Simulation summary

The reaction O-Sn(OMe)3* + H2O → O-Sn(OH)(OMe)2* + MeOH (co-reactant's ligand exchange; following O-H* + Sn(OMe)4 → O-Sn(OMe)3* + MeOH; the grafted Sn is bonded to one O and one OH of the surface) on amorphous InGaZnO4 with 6.9 OH per nm² (1.16 nm² cell) was studied in ωB97M-V//r2SCAN+rVV10 (remark: r2SCAN+rVV10 missed its lab check on barriers; a higher saddle may lie on the way; one patch of a glass that a learned potential made; the barrier may be largely the molecule's release from another site), where its activation barrier (from the adsorbed state) equals 1.02 eV, its transition-state energy (relative to the separated reactants) equals 0.00 eV, its reverse barrier (from the adsorbed products) equals 0.66 eV and its overall barrier (largest rise from any state to a later one, desorption included) equals 1.27 eV.
The etch step (*O)3SiF + H2O(g) + H2O(g) → (*O)2SiF(OH) + *OH + H2O(g) (H2O breaking the Si-O back bond, with a second H2O as the proton's relay) on amorphous SiO2 with 4.1 OH per nm² (at the Si that starts bonded to F at 1.58, O at 1.60, O at 1.61 and O at 1.63 Å, whose 1.61 Å bond breaks, 1.45 nm² cell) was studied in transition-state theory on HSE06-D3(BJ)//r2SCAN+rVV10 with a CCSD(T) cluster correction (remark: r2SCAN+rVV10 missed its lab check on barriers; a higher saddle may lie on the way; one patch of a glass that a learned potential made; one site of one small amorphous model; other bonds change too; the reference surface relaxed to a lower form; the surface is metastable, as it has a lower form), where its log10 of the rate constant of crossing the barrier in s⁻¹ (from the adsorbed state, 25 °C) equals -7.7, its log10 of the rate constant of crossing the barrier in s⁻¹ (from the adsorbed state, 250 °C) equals -0.4 and its log10 of the rate constant of crossing the barrier in s⁻¹ (from the adsorbed state, 600 °C) equals 3.4.
An N atom (bonded to 2 H and N; donating an H bond to O) of intact adsorbed N2H4 on Ru(0001), with a quarter layer of O in hcp hollows (2×2) (coverage 0.99 per nm²) was studied in RPBE ΔSCF on r2SCAN+rVV10 geometries, where its core-level N 1s binding energy (from the Fermi level, calibrated to one measured line) equals 399.41 eV.
Within rev-vdW-DF2, an ordered monolayer of the alkyne C20H38 (Si-H* + R-C≡CH → Si-CH=CHR*, R = octadecyl) on Si(111), with one H on each top Si atom (3.13 molecules per nm², 2 per cell) (remark: this kind of calculation missed its lab check) is found to have a monolayer thickness (from the uncoated surface's top atom to the molecules', not counting H) of 15.5 Å.
lone Pb atom on a substrate-free pristine 1T-HfSe2 single layer was studied in RPBE on r2SCAN+rVV10 geometries (remark: not checked against measurements; may not be converged; assumes that the spin changes freely), where its barrier to pass through the sheet from where it lands equals 3.84 eV.
A H_i-v_O pair in monoclinic HfO2 (charge -2, at a 4-fold site of O, C1 symmetry, local vibrational mode: the 2nd highest of 3) was studied in HSE06 at r2SCAN's lattice, where its harmonic wavenumber equals 1243 cm-1.
Cl_i diffusion in Mo in Im-3m, No. 229 (p(HCl) = p(H2) = 1 bar, assuming a dilute solution and no compound formation) was studied in r2SCAN+rVV10 + harmonic transition-state theory on rescaled r2SCAN geometries and vibrations (remark: not checked against measurements), where its log10 of the permeability in atoms/(m s) (100 °C) equals -80.4, its log10 of the permeability in atoms/(m s) (400 °C) equals -37.0 and its log10 of the permeability in atoms/(m s) (800 °C) equals -16.8.
hydrogen interstitial (H_i) in amorphous In-Zn oxide with In:Zn = 2:1 (H attached to In (1.87 Å) and a second In (1.92 Å), 2.59 Å from the closest O, charge state q = -1) was studied in r2SCAN meta-GGA (remark: a learned potential made the glass; this method's wavenumbers just missed their lab check), where its highest harmonic wavenumber of H equals 1401 cm-1 and its Bader charge of H equals -0.45 e.